Simulation summary

compound, space group, system, functional, lattice volume expansion due to a single copper interstitial [Å³], net cell magnetic moment change ΔM for one added Cu atom [μ_B]
CoFe5, Cmmm, point defect Cu_i, r2SCAN meta-GGA, 22.3, 0.89